Computed values

NaMgBO3 in C2/c; r2SCAN, of the electrons alone, at long wavelengths; refractive index (RI) 1.613; birefringence Δn 0.067